{"formula": "RuPd8", "sg": "I4/mmm", "xc": "r2SCAN+D3(BJ)-ATM", "net magnetic moment μ [μB per atom]": 0.65}
{"formula": "CdMn3Se2Te2", "sg": "R3m, #160", "case": "1.5 GPa", "xc": "PBEsol", "remark": "not the ground state", "net magnetic moment μ [μB per atom]": 1.81}
{"formula": "AgAl3Pr", "sg": "I4mm, #107", "case": "biaxial ε_∥ = +0.75%, (100) plane", "xc": "PBEsol", "net magnetic moment μ [μB per atom]": 0.44}
{"formula": "S8Sn2TiV", "sg": "P2/m, #10", "case": "+2% biaxial strain in (001), no Poisson relaxation", "xc": "rev-vdW-DF2", "net magnetic moment μ [μB per atom]": 0.05}
{"formula": "AgNi2S4V", "sg": "P-42m, #111", "case": "biaxial ε_∥ = +2%, (001) plane", "xc": "HSE06", "net magnetic moment μ [μB per atom]": 0.25}
{"formula": "Cl4CrLi2", "sg": "C2/m, #12", "xc": "HSE06", "net magnetic moment μ [μB per atom]": 0.00}
{"formula": "Co2Pd7", "sg": "P-31m, #162", "xc": "LDA", "net magnetic moment μ [μB per atom]": 0.69}
{"formula": "GaMn6Sn5Zr", "sg": "P-6m2, #187", "xc": "LDA", "net magnetic moment μ [μB per atom]": 0.99}
{"formula": "FeHfPd6", "sg": "P4/mmm, #123", "case": "biaxial ε_∥ = -0.8%, (001) plane", "xc": "r2SCAN+rVV10", "net magnetic moment μ [μB per atom]": 0.56}
{"formula": "SrAg2CuF8", "sg": "I-4", "xc": "MS1", "net magnetic moment μ [μB per atom]": 0.08}
{"formula": "Y2Co4Si3P", "sg": "P4mm", "case": "-1% uniaxial strain along [110]", "xc": "r²SCAN", "net magnetic moment μ [μB per atom]": 0.12}
{"formula": "Au8Cr", "sg": "I4/mmm, #139", "xc": "r²SCAN", "net magnetic moment μ [μB per atom]": 0.50}
{"formula": "RuFe2AlC", "sg": "P4/mmm", "xc": "PBEsol", "net magnetic moment μ [μB per atom]": 0.56}
{"formula": "Ni5Cu2Au2", "sg": "Immm", "case": "+2% biaxial strain in the (001) plane", "xc": "r²SCAN", "net magnetic moment μ [μB per atom]": 0.32}
{"formula": "AlGa2Mn5", "sg": "I4/mmm, #139", "xc": "PBEsol", "remark": "not the ground state", "net magnetic moment μ [μB per atom]": 1.19}
{"formula": "F6InSrV", "sg": "P312, #149", "case": "lattice parameters set to CaInVF6 values", "xc": "HSE06", "net magnetic moment μ [μB per atom]": 0.22}
{"formula": "Fe5Pb", "sg": "P-3m1, #164", "case": "lattice parameters set to Fe5Ge values", "xc": "SCAN", "net magnetic moment μ [μB per atom]": 2.06}
{"formula": "LaMnO6Sb", "sg": "P312, #149", "case": "biaxial ε_∥ = +2%, (0001) plane", "xc": "rVV10+U", "net magnetic moment μ [μB per atom]": 0.33}
{"formula": "O2Pr2Se", "sg": "P-3m1, #164", "xc": "r²SCAN", "net magnetic moment μ [μB per atom]": 0.80}
{"formula": "LuO3V perovskite", "xc": "OFR2", "net magnetic moment μ [μB per atom]": 0.40}
{"formula": "Co6SbSi", "sg": "P4/mmm, #123", "xc": "PBEsol", "net magnetic moment μ [μB per atom]": 0.19}
{"formula": "Co4IrNi2", "sg": "R3m, #160", "case": "-3% biaxial strain in (0001), no Poisson relaxation", "xc": "r²SCAN", "net magnetic moment μ [μB per atom]": 1.28}
{"formula": "Co4Ga", "sg": "I4/m, #87", "xc": "TM", "net magnetic moment μ [μB per atom]": 1.15}
{"formula": "CoPd2Sc", "sg": "P4/mmm, #123", "xc": "PBEsol+SOC", "net magnetic moment μ [μB per atom]": 0.40}
{"formula": "CaS3V", "sg": "Pnma, #62", "xc": "HSE06", "net magnetic moment μ [μB per atom]": 0.20}
{"formula": "CaMnF6", "sg": "P312", "xc": "HSE06", "net magnetic moment μ [μB per atom]": 0.38}
{"formula": "Pb4Ti5", "sg": "I4/mmm, #139", "xc": "r²SCAN", "net magnetic moment μ [μB per atom]": 0.13}
{"formula": "FeSn2", "sg": "Fddd, #70", "case": "ferromagnetic (001) sheets with alternating magnetization", "xc": "HSE06", "net magnetic moment μ [μB per atom]": 0.00}
{"formula": "Co6Cu5Nb", "sg": "Cmmm, #65", "xc": "r²SCAN", "remark": "doubtful: it relaxed to a cell whose proportions differ from the given one's by over 8%", "net magnetic moment μ [μB per atom]": 0.82}
{"formula": "Co7Pt", "sg": "Fm-3m, #225", "case": "biaxial ε_∥ = +3%, (001) plane", "xc": "LDA", "net magnetic moment μ [μB per atom]": 1.47}
{"formula": "ZrMn2Pd9", "sg": "P4/mmm", "case": "+1.2% uniaxial strain along [100]", "xc": "OFR2", "net magnetic moment μ [μB per atom]": 0.72}
{"formula": "FeNiF6", "sg": "R-3", "xc": "MS-PBEl", "net magnetic moment μ [μB per atom]": 0.75}